{"formula": "thermal ALD of TaSi2 on Si-terminated TaSi2(10-12) from TaI5, then SiHCl3, then H2", "case": "doses: 10 Pa for 2 s then 100 Pa for 10 s then 100 Pa for 10 s, with 5 s purges", "xc": "a mean-field microkinetic model on r²SCAN+rVV10//rev-vdW-DF2 (worse than guessing on published processes)", "remark": "this model missed its lab check; growth from the precursor alone may be false; saturation is unsure, as dense layers rebuild the surface; etching; that may be false, as this functional puts deposition too far uphill", "net Si GPC at 300 °C [atoms/nm²]": -1.6, "net Ta GPC at 300 °C [atoms/nm²]": -0.82}
{"formula": "free-standing ZrO2 slab (parent phase: polar orthorhombic Pca21, orientation: (010), cation layers: 6)", "case": "polarization along c, chlorine substituted for oxygen 2:1 on both surfaces, 1 O replaced per surface per 27 Å² cell", "xc": "r²SCAN+rVV10", "remark": "not checked against measurements", "layer-averaged cation Bader charge (cation layer 1 from the surface, mean of top and bottom) [e]": 2.58, "layer-averaged cation Bader charge (cation layer 2 from the surface, mean of top and bottom) [e]": 2.68, "layer-averaged cation Bader charge (cation layer 3 from the surface, mean of top and bottom) [e]": 2.68}
{"formula": "CHCCHC* dissociation into CCHC* and CH* on Ni(111)", "xc": "rev-vdW-DF2", "remark": "this method missed its lab check", "intrinsic activation energy of the surface step, from the adsorbed reactant [eV]": 1.27}
{"formula": "gas-phase ion-pair formation e⁻ + AlMe2(OtBu) → AlMe(OtBu)⁺ + CH3⁻ + e⁻", "xc": "r²SCAN-D4//ωB97X-D3(BJ)", "remark": "not checked against measurements", "thermodynamic energy threshold E_thr at 0 K [eV]": 9.68}
{"formula": "RuO(Me-amd)* → RuO* + Me-amd* over Ru(10-11)", "case": "Me-amd: N,N'-dimethylacetamidinate", "xc": "optB88-vdW//rev-vdW-DF2", "remark": "the same calculation in rev-vdW-DF2 missed its lab check", "intrinsic activation energy of the surface step, from the adsorbed reactant [eV]": 0.47}
{"formula": "second transition state in the aqueous cleavage of the Al-O bond of [Al(OH)3-OSi(OH)3]⁻ (a cluster model of a silicate of Al) by H3PO4", "case": "3 further explicit waters, etchant at 1 mol/L, a path on which the metal first binds the new group; at this point: 2 H transfers", "xc": "ωB97M-V/SMD//B3LYP-D4", "Al-O Wiberg bond order (bond to the leaving group)": 0.40, "intrinsic atomic orbital (IAO) charge on the Al center [e]": 1.46, "IAO charge on the leaving O [e]": -0.99}
{"formula": "Si0.5Ge0.5(100), with OH on each dimer's Si and H on its Ge, on alternate sides of the row, after replacing 0.8 OH per nm² by F", "case": "1.23 nm² cell", "xc": "HSE06//r²SCAN+rVV10", "remark": "one random arrangement of the alloy; r2SCAN+rVV10 missed its lab check on level shifts", "ΔV_vac relative to the unmodified surface, referenced to the bulk-like potential in the slab interior [eV]": 0.22}
{"formula": "isolated neutral Re–Hg atom pair", "case": "lowest electronic state found, classical scattering, repulsive part of the potential, Re projectile on a stationary Hg target, lab-frame energy", "xc": "scalar-relativistic r²SCAN", "remark": "not checked against measurements", "cross-section for nuclear stopping at an energy of 193 eV [eV Å²]": 558, "cross-section for nuclear stopping at an energy of 578 eV [eV Å²]": 1100, "cross-section for nuclear stopping at an energy of 1928 eV [eV Å²]": 2180, "cross-section for nuclear stopping at an energy of 5785 eV [eV Å²]": 3840}